First-principles data

compound	system	method	remark	initial-state EB(defective) − EB(pristine) for Sb 3d, averaged over 3 atoms 5.1 Å from the defect center [eV]
cubic GaSb	Sb_Ga center, charge 0	r²SCAN	such values missed their lab check, which had only other elements; one k-point can split like atoms by about 0.3 eV	0.07